Q: What does DFT-PBEsol give for Co15Al4 (P4/mmm)?
A: The unit-cell parameter a is 3.546 Å, the unit-cell edge length c is 16.95 Å, the crystallographic density D_x is 7.731 g/cm³, the avg. NN distance r_NN is 2.434 Å, the minimum first-shell distance around Al is 2.485 Å and the longest Al–X distance (X = first-shell neighbor) is 2.508 Å.

Q: What does DFT-PBE give for GaAlN2 (P3m1) (-2.4% biaxial strain in the (0001) plane)?
A: The strain energy E_s is 18.37 meV atom⁻¹ and the mean biaxial stress (tension positive) is -11.26 GPa.